Compound, Symmetry, Theory, Result
C₁₄H₁₇BrCl₂N₂S, "P1̄, triclinic", r2SCAN+rVV10, m_e* (9° from [11̄0]) 3.1 m_e; effective electron mass at 25° to the a* axis 6.4 m_e; electron effective mass in a direction tilted 13 degrees from the c axis 19 m_e
Sc₂TbRb₃Se₆, "C2/m, monoclinic", r2SCAN+rVV10, electron effective mass along the b axis 0.57 m_e; m_e* at 3° from a 0.59 m_e; effective mass of electrons at an angle of 3° to the normal of the ab plane 0.93 m_e
CrSb3(PO4)6, R3, r2SCAN+U, effective mass of electrons in the (001) plane 0.78 m_e; electron effective mass along [001] 0.74 m_e
C₂₆H₃₂N₂O₁₃, "C2, monoclinic", r2SCAN+rVV10, electron effective mass along the b axis 0.96 m_e; electron effective mass along a 7.4 m_e
Ag₂RaSiS₄, "I222, orthorhombic", r²SCAN, electron effective mass along a 0.23 m_e; electron effective mass along the b axis 0.29 m_e; electron effective mass along [001] 0.41 m_e
In₂P₂S₆, "Pc, monoclinic", r2SCAN+rVV10, effective electron mass at 12° to the a* axis 0.95 m_e; electron effective mass in a direction tilted 12 degrees from the c axis 2.3 m_e; electron effective mass along the b axis 2.4 m_e
Sr₄SbNTe, "Cmcm, orthorhombic", r2SCAN+rVV10, electron effective mass along [001] 0.25 m_e; electron effective mass along a 0.25 m_e; electron effective mass along the b axis 0.87 m_e
Sc₂NaF₇, "Cmmm, orthorhombic", r²SCAN, electron effective mass along [001] 1.6 m_e; electron effective mass along the b axis 3.7 m_e; electron effective mass along a 9.3 m_e
Ga₄La₂O₉, "Pbam, orthorhombic", r²SCAN, electron effective mass along [001] 0.39 m_e; electron effective mass along the b axis 0.40 m_e; electron effective mass along a 0.41 m_e
MoN₂F₅, "Immm, orthorhombic", r2SCAN+U+rVV10, electron effective mass along a 2.4 m_e; electron effective mass along [001] 9.3 m_e; electron effective mass along the b axis 13 m_e
PdBi₂CaO₆, "R3, rhombohedral", r²SCAN, effective mass of electrons in the (001) plane 1.1 m_e; electron effective mass along [001] 1.3 m_e
In₂SrBa₂O₆, "I4/mmm, tetragonal", r²SCAN, effective mass of electrons in the (001) plane 0.29 m_e; electron effective mass along [001] 0.73 m_e